Simulation summary

At the DFT-PBEsol level, SrAu2ZnSn [I-4m2] shows a volume of 22.7 Å³/atom.
At the DFT-r2SCAN level, SrTeF6 [C2/m] shows a volume of 22.6 Å³/atom.
According to rVV10, LuSbI6 [C2] has a volume of 41.5 Å³/atom.
At the DFT-PBEsol level, Ca2Rh [I4/mcm] shows a volume of 24.7 Å³/atom.
According to DFT-r2SCAN, CoPdHf3Si4 [Cm] has a volume of 15.5 Å³/atom.
At the MACE-MPA-0 (machine-learned potential) level, Ag3Cu3Pt [Cmcm] shows a volume of 15.1 Å³/atom.
According to r2SCAN+rVV10, TlInCdGeSe4 [I222] has a volume of 26.8 Å³/atom.
At the r2SCAN+rVV10 level, ordered SrTe2.5Se0.5 [Cmm2] shows a volume of 32.1 Å³/atom.